{"compound": "aqueous [Si(C4H5O6)(OH)3] complex", "system": "tetrahedral, singlet, ligand bound by 1 alcohol O, protonated at alcohol O and carboxyl O ×2; ligand, in any protonation state: L-tartrate", "method": "B3LYP-D4/C-PCM with 12 explicit outer waters", "mean bond length from Si to the ligand's alcohol O [Å]": 1.636, "Si–O(H) bond length (avg.) [Å]": 1.631, "number of H-bonds donated to outer-shell waters": 6, "number of hydrogen bonds donated to the solute by outer-shell water molecules": 6}
{"compound": "[SiO2(C2H5O2)(OH)]2- in aqueous media", "system": "tetrahedral, singlet, ligand bound by 1 alcohol O, protonated at alcohol O; ligand, in any protonation state: ethylene glycol", "method": "B3LYP-D4/C-PCM with 12 explicit outer waters", "mean bond length from Si to the ligand's alcohol O [Å]": 1.694, "mean Si=O distance [Å]": 1.605, "Si–O(H) bond length (avg.) [Å]": 1.665, "number of H-bonds donated to outer-shell waters": 1, "number of hydrogen bonds donated to the solute by outer-shell water molecules": 9}
{"compound": "[Si(C6H5O7)(OH)3]2- in aqueous media", "system": "trigonal bipyramidal, singlet, ligand bound by 1 alcohol O and 1 carboxyl O, protonated at carboxyl O; ligand, in any protonation state: citrate", "method": "B3LYP-D4/C-PCM with 12 explicit outer waters", "mean bond length from Si to the ligand's alcohol O [Å]": 1.685, "mean coordination bond length ⟨Si–O(carboxyl)⟩ [Å]": 1.907, "Si–O(H) bond length (avg.) [Å]": 1.686, "number of H-bonds donated to outer-shell waters": 3, "number of hydrogen bonds donated to the solute by outer-shell water molecules": 9}